Within r²SCAN+rVV10, Sr2SiSe2S2 (P21/m) (at 300 K) is found to have a phononic part of the thermal conductivity of 0.91 W/(m·K), a monoisotopic lattice thermal conductivity of 0.92 W/(m·K), a lattice thermal conductivity κL for 100 nm grains of 0.75 W/(m·K), a lattice thermal diffusivity of 0.62 mm²/s, a CV/V of 1.47 MJ/(m³ K) and an anharmonic linewidth/frequency (heat-capacity-weighted, %) of 4.2.
Ca3Sc2Se6O18 (R-3c) (at 300 K) was studied in r2SCAN meta-GGA, where its κ_lat (a axis) equals 1.8 W/(m·K), its κL,b equals 1.8 W/(m·K) and its lattice thermal conductivity κl in the c direction equals 1.2 W/(m·K).
Within r2SCAN meta-GGA, Mg3B2O6 (Pnnm) (at 300 K) is found to have a κ_lat (a axis) of 14 W/(m·K), a κL,b of 12 W/(m·K) and a lattice thermal conductivity κl in the c direction of 10 W/(m·K).
Within r²SCAN+U, MoTaMnO6 (P42nm) (at 300 K) is found to have a phononic part of the thermal conductivity of 4.6 W/(m·K), a monoisotopic lattice thermal conductivity of 4.6 W/(m·K), a lattice thermal conductivity κL for 100 nm grains of 3.4 W/(m·K), a lattice thermal diffusivity of 1.7 mm²/s, a CV/V of 2.75 MJ/(m³ K) and an anharmonic linewidth/frequency (heat-capacity-weighted, %) of 3.0.
Within r2SCAN meta-GGA, TlSe-type KInS2 (I4/mcm) (at 300 K) is found to have a κ_lat (a axis) of 1.4 W/(m·K), a κL,b of 1.4 W/(m·K) and a lattice thermal conductivity κl in the c direction of 5.2 W/(m·K).
AlAuAg2F6 (C2/m) (at 300 K) was studied in r2SCAN meta-GGA, where its κ_lat (a axis) equals 2.5 W/(m·K), its κL,b equals 0.83 W/(m·K) and its lattice thermal conductivity κl in the c direction equals 1.3 W/(m·K).
As measured, Mg2SiO4 (forsterite, Pnma) has a thermal conductivity of 3.3 W/(m K) (ceramic). Within r2SCAN meta-GGA, wadsleyite (Mg2SiO4) (Imma) (at 300 K) is found to have a phononic part of the thermal conductivity of 20 W/(m·K), a monoisotopic lattice thermal conductivity of 21 W/(m·K), a lattice thermal conductivity κL for 100 nm grains of 11 W/(m·K), a lattice thermal diffusivity of 7.1 mm²/s, a CV/V of 2.85 MJ/(m³ K) and an anharmonic linewidth/frequency (heat-capacity-weighted, %) of 0.79.
Within r²SCAN+rVV10, Ca2MgAs2 (Cmc21) (at 300 K) is found to have a κ_lat (a axis) of 4.1 W/(m·K), a κL,b of 2.5 W/(m·K) and a lattice thermal conductivity κl in the c direction of 3.0 W/(m·K).